MoPd4 (#139) | DFT-HSE06 | calculated band gap: 0.00 eV
AgGaS2 (#166), [11-20], [1-100] shear strain component = +0.75% | DFT-PBEsol | calculated band gap: 0.73 eV [lab value: unstrained AgGaS2 (I-42d): band gap 2.62 eV (298 K)]